Simulation summary

4H-carborundum, substitutional Ge on the Si site neighboring the H interstitial (Ge_Si–H_i), 4H polytype, charge +1, Cs symmetry; RPBE at r2SCAN's lattice; bond length r(H–C) in the defect centre 1.122 Å